* BeTaSi (P63/mmc), on the lattice of BeHfSi: TPSS DOS near E_F (about ±0.2 eV) 0.356 states/eV per atom